{"formula": "InGaZnO4 in a low-density amorphous state at 5.53 g/cm³", "case": "In atom (bonded to 5 O and 1 H; to 6 O without the defect; 1.95 Å from the defect) at an O vacancy holding one H (charge -1; as H on metal; the missing O was bonded to 2 In and 1 Zn; nearest metals In at 2.0 Å, In at 2.1 Å, Zn at 2.7 Å, Zn at 3.5 Å and In at 3.6 Å)", "xc": "r2SCAN", "remark": "not checked against measurements; a learned potential made the glass; it may ionize in a larger cell; metals trap two of the electrons, and in HSE06 such forms are almost never as stable as charge +1; without the cell's charged background, about 0.2 eV higher per unit of positive charge; with the core hole its sign may differ", "ΔEB(In 1s, initial state) with respect to the pristine-film In average [eV]": 0.37, "change in the atom's initial-state In 1s binding energy on introducing the defect [eV]": 0.51}
{"formula": "amorphous In-Ga-Zn-O (In:Ga:Zn = 10:1:1)", "case": "In atom (bonded to 6 O; 2.72 Å from the defect) at interstitial H (charge -1; as a hydroxyl; nearest metals In at 2.6 Å, Zn at 2.6 Å, In at 2.7 Å, In at 2.8 Å and Zn at 2.9 Å)", "xc": "r2SCAN", "remark": "not checked against measurements; a learned potential made the glass; it may ionize in a larger cell; metals trap two of the electrons, and in HSE06 such forms are almost never as stable as charge +1; without the cell's charged background, about 0.2 eV higher per unit of positive charge; with the core hole its sign may differ", "ΔEB(In 1s, initial state) with respect to the pristine-film In average [eV]": 0.20, "change in the atom's initial-state In 1s binding energy on introducing the defect [eV]": 0.10}